Calculations on a surface Zn atom (bonded to O and 2 F, and to O of the adsorbate; 0.3 Å below the adsorbate-free surface's top heavy atom) beside intact adsorbed hexafluoroacetylacetone (enol) on fluorinated ZnO(101̄0) surface of wurtzite, 11.9 F per nm² (coverage 0.75 × 10¹⁴ cm⁻²) with PBEsol ΔSCF on r2SCAN+rVV10 geometries (remark: its lab check passed, but had no case like this; the surface is metastable, as it has a lower form; at best metastable, as a reacted form is lower; a bond of the surface opens) yield a Zn 2p3/2 binding energy shift relative to the substrate peak of 0.66 eV.